{"compound": "amorphous multicomponent oxide with In, Ga and Zn cations in a mole ratio of 5:1:6", "system": "In atom (bonded to 5 O; 2.97 Å from the defect) at an O vacancy holding one H (charge -1; as H on metal; the missing O was bonded to 3 In and 1 Ga; nearest metals In at 2.2 Å, In at 2.6 Å, Ga at 2.7 Å, In at 2.8 Å and In at 3.3 Å)", "method": "r2SCAN meta-GGA", "remark": "such values missed their lab check, which had only other elements; a learned potential made the glass; it may ionize in a larger cell; metals trap two of the electrons, and in HSE06 such forms are almost never as stable as charge +1", "¹¹⁵In NQCC (C_Q) [MHz]": -225, "quadrupolar asymmetry parameter ηQ": 0.40}
{"compound": "amorphous oxide of In and Zn in the atomic ratio 5:1", "system": "In atom (bonded to 5 O; 3.05 Å from the defect) at interstitial H (charge -1; as a hydroxyl; nearest metals In at 2.6 Å, In at 2.8 Å, In at 2.8 Å, In at 2.8 Å and In at 2.8 Å)", "method": "HSE06 on r2SCAN geometries", "remark": "such values missed their lab check, which had only other elements; a learned potential made the glass; it may ionize in a larger cell; metals trap two of the electrons, and in HSE06 such forms are almost never as stable as charge +1; includes a lasting rearrangement of the glass", "¹¹⁵In NQCC (C_Q) [MHz]": 228}
{"compound": "amorphous oxide of In and Zn in the atomic ratio 2:1", "system": "In atom (neighbours O at 2.11, 2.11, 2.18, 2.19 and 2.32 Å; H at 1.97 Å; nearest metal In at 3.22 Å; 1.97 Å from the defect) at an O vacancy holding one H (charge -1; as H on metal; the missing O was bonded to 3 In; nearest metals In at 1.7 Å, In at 2.3 Å, In at 2.5 Å, In at 3.0 Å and In at 3.0 Å)", "method": "r2SCAN meta-GGA", "remark": "such values missed their lab check, which had only other elements; a learned potential made the glass; the structure isn't a minimum in HSE06; it may ionize in a larger cell; metals trap two of the electrons, and in HSE06 such forms are almost never as stable as charge +1", "¹¹⁵In NQCC (C_Q) [MHz]": 268, "quadrupolar asymmetry parameter ηQ": 0.15}
{"compound": "amorphous oxide of In and Ga in the atomic ratio 2:1", "system": "In atom (bonded to 5 O; to 6 O without the defect; 3.56 Å from the defect) at an O vacancy (charge +2; the missing O was bonded to 2 In and 1 Ga; nearest metals In at 2.0 Å, In at 2.1 Å, Ga at 2.4 Å, In at 2.9 Å and Ga at 3.4 Å)", "method": "HSE06 on r2SCAN geometries", "remark": "such values missed their lab check, which had only other elements; a learned potential made the glass; includes a lasting rearrangement of the glass", "¹¹⁵In NQCC (C_Q) [MHz]": 289}